Computed values

We ran r2SCAN+rVV10 on monoclinic Mg4AsCl5 (C2/m) and found that its crystal density is 2.68 g/cc, its energy above the convex hull of competing phases is 70 meV/atom and its cohesion energy is 3.49 eV per atom.